Simulation summary

HSE06 predicts that AgTaO₃ (silver tantalate) [R3̄c] has a calculated smallest direct gap of 3.300 eV.
PBEsol predicts that chalcopyrite ZnSnN2 [I-42d] (-1% biaxial strain in the (001) plane) has a lowest optical phonon at the zone centre (negative if imaginary) of 134.5 cm⁻¹.